DFT results

HSE run on ScGaO3 (P63cm) finished: formation energy = -2.84 eV/atom
r²SCAN run on Tl2InSbSe4 (R-3m) (remark: without LO-TO splitting) finished: ω_max(Γ) = 194 cm⁻¹
Boltzmann equation in r2SCAN, with Zn's mass set to 28 run on orthorhombic zinc silicon nitride, temperature: 300, grain: 20, mass of: Zn, mass: 28.0 finished: mean LTC at 300 K and 20 nm grain size from BTE calculations with the r2SCAN meta-GGA after changing one element's atomic mass = 8.75 W m⁻¹ K⁻¹
a symmetry test for polarity (on r2SCAN+rVV10's structure) run on tetragonal TlInSe2 (I4/mcm) finished: intrinsic coercive field = 0 MV/cm
r2SCAN+U, harmonic run on Li4MoO5 (Cc) finished: r2SCAN+U frequency of the lowest zone-center optical mode (imaginary reported as negative) = 113 cm⁻¹, ω_max(Γ) (r2SCAN+U, no LO-TO splitting) = 845 cm⁻¹, lowest phonon frequency at cell-doubling wave vectors (r2SCAN+U, negative if imaginary) = 65 cm⁻¹, largest imaginary phonon frequency (r2SCAN+U, reported as negative, 0 if none) = 0 cm⁻¹, upper limit of the r²SCAN+U phonon spectrum = 868 cm⁻¹, average vibrational frequency from r2SCAN with a Hubbard U correction = 395 cm⁻¹
the Bethe-Salpeter equation (on r2SCAN's bands) run on Na2SeO3 (sodium selenite) (P21/c) finished: BSE binding energy of the lowest singlet exciton = 1.472 eV, ΔEST = 882.0 meV, first bright exciton's oscillator strength in its most strongly absorbed polarisation = 3.8 per nm³, total oscillator strength of the lowest bright exciton = 1.26 per nm³, splitting between the lowest singlet and the first non-dark singlet = 0.000 meV, energy separation from S1 to the first bright excitonic state = 0.000 meV
r²SCAN run on ZrCl2 (P63/mmc) finished: calculated Kane energy parameter of the lowest vertical band-to-band transition = 0.04 eV, calculated optical absorption edge minus bandgap = 0.60 eV
r²SCAN run on ScZr3N (Pm-3m) finished: magnetic moment = 0.00 μB per atom